First-principles data

Tl₂Ag₂ThTe₄ in C2/m by r²SCAN+rVV10 => m_h* (∥ b) 0.55 m_e, hole effective mass along a direction 17° from [10−1] 1.8 m_e, hole effective mass along a direction 20° from [101] 3.0 m_e
Hf₃Ir₂CuAl₃ in P-62m by DFT (r2SCAN) => C_abs/V of a small sphere in water (400–700 nm) 13 μm²/μm³, C_abs/V of a small sphere in water (700–1350 nm) 3.6 μm²/μm³
LaYRu₂Ga₂ in P-3m1 by DFT (r2SCAN) => plasma energy ħω_p 4.20 eV, RMS Fermi velocity 4.87 ×10⁵ m/s, ρλ 14.8 ×10⁻¹⁶ Ω m², smallest principal plasma frequency 3.38 eV, ħω_p (max) 4.56 eV, resistivity scaling figure of merit ρλ for the best axis 12.7 ×10⁻¹⁶ Ω m²
C₃₂H₄₀N₂S₂ in P-1 by r²SCAN+rVV10 => average C Bader charge 0.05 e, average H Bader charge 0.01 e, average N Bader charge -1.29 e, average S Bader charge 0.25 e
Ca₂Ir₂Si in C2/c by DFT (r2SCAN) => product of resistivity and electron mean free path along the least favourable axis 88.9 ×10⁻¹⁶ Ω m²
MgSn₂Te₄ in C2/m by r²SCAN+rVV10 shifted to the HSE06 gap => 589 nm refractive index along an indicatrix axis inclined at 12° to a 4.14, index of refraction at 589 nm for light polarized 33° from the c-axis 4.06, index of refraction for b-polarized light (589 nm) 4.12
RbCdNpTe3 in P21/m by r²SCAN+rVV10 => computed bandgap 0.99 eV
HoBiI6 in C2 by r²SCAN+rVV10 => average electron effective mass 1.20 m_e
Rb₃PO₃S in R3c by r²SCAN shifted to the HSE06 gap => threshold energy for direct absorption of 1 per micrometer 4.94 eV, computed E_onset − E_g 0.27 eV, threshold energy for direct absorption of 10 per micrometer 6.01 eV, direct contribution to the absorption coefficient at 589 nm 0.00 per μm, ideal solar cell efficiency η (thickness L = 0.5 μm, direct absorption) 0.0 %
BaGdAuTe₃ in Cmcm by r²SCAN+rVV10 => absolute local spin moment on Gd including SOC 6.99 μ_B
Cs₃KAg₂As₂ in Pm by hybrid DFT (HSE06) => computed direct gap E_g^dir 1.60 eV, bandgap calculated with spin–orbit coupling (SOC) 1.59 eV
Hf₄ZnC₂Sb in P-6m2 by DFT (r2SCAN) => unscreened free-carrier plasma energy ħω_p 4.08 eV, minimum Drude plasma frequency over polarization directions 2.16 eV, lowest-energy plasmon 18.57 eV, plasmonic figure of merit −ε′/ε″ at 633 nm 0.47, solar absorptance of an opaque sample 41 %, T_vis of a 10 nm film 36 %
Sr₂YPtO₆ in P2₁/c by DFT (r2SCAN) => C11 218 GPa, C12 131 GPa, C13 105 GPa, C22 219 GPa, C23 88.6 GPa, C33 259 GPa
Sn₂ClF₃ in P2₁/m by r²SCAN+rVV10 => m_e* (DOS) 1.0 m_e, effective DOS N_c (T = 300 K) 2.5e+19 cm⁻³, energy separation to the next conduction band 0.24 eV, valence-band hole effective mass 1.1 m_e, hole DOS effective mass 2.4 m_e, N_V (300 K) 9.2e+19 cm⁻³
CaZn2Al in Cmcm by DFT (r2SCAN) => formation energy -0.29 eV per atom
ScNbNi₆ in Pmm2 by DFT (r2SCAN) => plasma energy ħω_p 3.16 eV, RMS Fermi velocity 3.15 ×10⁵ m/s, ρλ 17.0 ×10⁻¹⁶ Ω m², smallest principal plasma frequency 2.97 eV, ħω_p (max) 3.32 eV, resistivity scaling figure of merit ρλ for the best axis 15.0 ×10⁻¹⁶ Ω m²
Ba₃PdSn₂O₉ in P-3m1 by DFT (r2SCAN) => hole effective mass in the ab plane 5.6 m_e, hole effective mass along c 5.0 m_e
TlSbP₂S₆ in P2₁ by r²SCAN+rVV10 shifted to the HSE06 gap => index of refraction for b-polarized light (589 nm) 2.76, 589 nm refractive index along an indicatrix axis inclined at 20° to a 2.88, index of refraction at 589 nm for light polarized 21° from the c-axis 3.07
LaBiO₃ in P2₁/m by DFT (r2SCAN) => cell volume per atom 17.1 Å3/atom
Y₃SbO₇ in P-1 by DFT (r2SCAN) => shear modulus G 86.5 GPa, Young's modulus 220 GPa, Poisson ratio 0.27, theoretical density 5.70 g cm⁻³, K 160 GPa, universal anisotropic index 0.13
LiMgPd2Al2 in P-3m1 by DFT (r2SCAN) => Pd 4d orbital occupancy per atom 9.4, centre of gravity of the occupied Pd 4d states with respect to the Fermi energy -3.86 eV, Al 3p orbital occupancy per atom 2.5, centre of gravity of the occupied Al 3p states with respect to the Fermi energy -3.23 eV
Rb₃NaMn₂O₈ in P-3m1 by r²SCAN+U shifted to the HSE06 gap => n_⊥c (λ = 589 nm) 2.03, refractive index for 589 nm light polarised parallel to the c-axis 2.14
Ba₂HgWO₆ in C2/m by DFT (r2SCAN) => principal EFG component V_zz at the Ba site -4.75 ×10²¹ V/m², EFG asymmetry parameter η at the Ba site 0.79, magnitude of C_Q(Ba) 27.1 MHz, Ba NQR frequency ν_NQR (highest line) 14.9 MHz, principal EFG component V_zz at the W site 1.24 ×10²¹ V/m², EFG asymmetry parameter η at the W site 0.81
C₁₇H₂₂N₂O₂ in P1 by r²SCAN+rVV10 => m_e* (DOS) 2.5 m_e, effective DOS N_c (T = 300 K) 9.7e+19 cm⁻³, energy separation to the next conduction band 0.33 eV, valence-band hole effective mass 3.8 m_e, hole DOS effective mass 4.2 m_e, N_V (300 K) 2.1e+20 cm⁻³